Calculated properties

- InSbF6 (space group No. 12): DFT (LDA) (remark: doubtful: the cell may not be fully relaxed) calculated band gap Eg 2.70 eV
- Ca2Ni6SnC (space group No. 166): MACE-MPA-0 (machine-learned potential) lowest zone-centre optic mode frequency (negative when imaginary) 72.13 cm⁻¹
- MnIrCoAl (space group P4222): DFT (PBEsol) energy relative to the F-43m ordering 31.34 meV per atom, Poisson's ratio (Voigt–Reuss–Hill average) 0.309, longitudinal acoustic velocity (polycrystalline average) 5.685 km s⁻¹, shear sound speed (polycrystalline) 2.988 km s⁻¹, θD from elastic constants 429.4 K
- Rb2FeO4 (space group No. 63), ferromagnetic (001) sheets with alternating magnetization: hybrid DFT (HSE06) calculated minimum direct band gap 3.413 eV, highest spin magnetic moment among all atomic sites 1.557 Bohr magnetons
- InSb3S2Te4 (space group No. 6), (001) in-plane biaxial strain of +2%: r2SCAN50 calculated band gap Eg 2.04 eV
- SrPdIn (space group No. 189): hybrid DFT (HSE06) lowest zone-centre optic mode frequency (negative when imaginary) 49.98 cm⁻¹
- Cu4Hg2SiGeS4Se4 (space group P1), at 4 GPa: DFT (PBEsol) volume 19.8 Å3/atom
- BaCaSnBiO6 (space group No. 216), under an applied pressure of 12 GPa: hybrid DFT (HSE06) calculated band gap Eg 0.00 eV
- Cd2MnReO6 (space group No. 225): DFT (PBEsol) (remark: doubtful) volume 11.3 Å3/atom
- GeH3Cl (space group Cmc21), +1% biaxial strain in the (001) plane: HLE17 effective mass of electrons 0.79 m_0
- Ti2Rh2Co2ZnAl (space group No. 115), P-4m2 site ordering, fraction of unlike pairs = 100%: DFT (LDA) electronic density of states near the Fermi level (within about 0.4 eV) 0.619 states/eV per atom
- C2I4O2Pt2 (space group C2/c), +1.6% biaxial strain in the (010) plane: r2SCAN+D3(BJ) unit-cell edge length a 10.83 Å, b 8.812 Å, cell parameter along the c axis 13.23 Å, ρ 5.403 g cm⁻³, nearest-neighbor distance averaged over all atoms 1.879 Å, smallest first-neighbour distance of oxygen 1.137 Å
- Zn3InGaSe6 (space group No. 146): SevenNet-0 (machine-learned potential) (remark: without LO-TO splitting) ω_max(Γ) 214 cm⁻¹
- GaSiO3 (space group P-31m): hybrid DFT (HSE06) unit-cell edge length a 4.653 Å, cell parameter along the c axis 6.105 Å, ρ 4.230 g cm⁻³, nearest-neighbor distance averaged over all atoms 1.800 Å, smallest first-neighbour distance of silicon 1.773 Å, d_max from Si to its first coordination shell 1.773 Å
- BiSb5Te9 (space group P3m1): BEEF-vdW lowest zone-centre optic mode frequency (negative when imaginary) 10.42 cm⁻¹
- MgGa2SnN4 (space group Amm2): r2SCANh median optical transition energy 7.724 eV
- LiHS (space group No. 26): DFT (PBEsol) (remark: without LO-TO splitting) ω_max(Γ) 2571 cm⁻¹
- Cr2PdTe6 (space group No. 162): OFR2 net magnetization 0.58 Bohr magnetons per atom
- ReVS4 (space group No. 160): OFR2 electronic density of states near the Fermi level (within about 0.2 eV) 0.871 states/eV per atom
- PbWS2Se2 (space group No. 164): RPA@r2SCAN heat of formation -0.15 eV atom⁻¹
- WMo3S2Se6 (space group No. 156): HSE06+D3(BJ) (remark: doubtful: it includes the strain energy of another functional's geometry) heat of formation -0.78 eV atom⁻¹
- In3Ga3Sb2As4 (space group No. 156): SCAN volume 27.5 Å3/atom
- Cd3HgS4 (space group No. 25): evGW0@r2SCAN calculated band gap Eg 1.61 eV
- Sc4PdAu2Ga (space group No. 166): MACE-MPA-0 (machine-learned potential) bulk modulus 81 GPa